DFT results

Q: What does MACE-MPA-0 (machine-learned potential) give for the indium gold antimonide In$_{3}$AuSb$_{4}$ (I$\bar{4}$2m)?
A: The shear modulus (Hill average) is 14.68 GPa, the Young's modulus (Hill average) is 39.35 GPa, the elastic constant C11 is 50.35 GPa, the elastic constant C12 is 36.08 GPa, the elastic constant C13 is 36.15 GPa and the elastic constant C33 is 52.41 GPa.

Q: What does PBEsol give for the barium zinc indium germanide BaZnIn$_{2}$Ge (Imm2)?
A: The volume is 25.3 Å³ per atom.

Q: What does GLLB-SC give for the sodium tantalum nitride NaTaN$_{2}$ (R$\bar{3}$m)?
A: The theoretical band gap is 2.60 eV.

Task: estimate the HSE06 result for ordered Si$_{0.5}$Ge$_{2.5}$Sb$_{4}$ (Cc).
Answer: volume 30.9 Å³ per atom

Task: estimate the LDA result for the hafnium molybdenum nitride HfMoN$_{2}$ (P312).
Answer: density of states within about 0.4 eV of the Fermi level 0.322 states/eV per atom

Task: estimate the r2SCAN result for the titanium copper nitride Ti$_{3}$CuN$_{2}$ (P6$_{3}$/mmc).
Answer: volume 11.4 Å³ per atom

Task: estimate the HSE06 result for the zirconium indium arsenide Zr$_{2}$InAs (R3m).
Answer: volume 22.3 Å³ per atom

Task: estimate the PBEsol result for Pt2RhCu3 (P4/mmm).
Answer: lowest optical phonon at the zone centre (negative if imaginary) 65.86 cm⁻¹

Q: What does HSE06 give for Ga4BNP4 (Cm)?
A: The volume is 16.4 Å³ per atom.

Q: What does WC give for RhCu3 (Pmm2) (remark: doubtful)?
A: The mean Fermi velocity is 3.577 10⁵ m/s.

Q: What does HSE12s give for the Hf-Pd compound HfPd$_{5}$ (Cmmm)?
A: The density of states within about 0.2 eV of the Fermi level is 0.236 states/eV per atom.

Q: What does SevenNet-0 (machine-learned potential) give for ordered Ta$_{0.75}$Nb$_{0.25}$CoSi (P$\bar{4}$3m)?
A: The volume is 14.9 Å³ per atom.

Task: estimate the rev-vdW-DF2 result for SrAg2GaZn (Imm2).
Answer: density of states within about 0.2 eV of the Fermi level 0.481 states/eV per atom

Task: estimate the HSE06 result for MgBeGe$_{2}$Sb$_{4}$ (I$\bar{4}$).
Answer: theoretical smallest direct gap 0.832 eV and hole mass (harmonic mean over directions) 0.149 m_e

Q: What does HSE06 give for TiTaGaC (P-3m1) (+3% biaxial strain in the (0001) plane, other dimensions held)?
A: The lowest optical phonon at the zone centre (negative if imaginary) is 73.57 cm⁻¹.

Task: estimate the r2SCAN result for the mercury magnesium zinc sulfide Hg$_{2}$MgZn$_{3}$S$_{6}$ (Cm).
Answer: volume 22.1 Å³ per atom